r2SCAN gives Ag2CaF8 (P4/mcc, #124) a net magnetization of 0.00 μB/atom.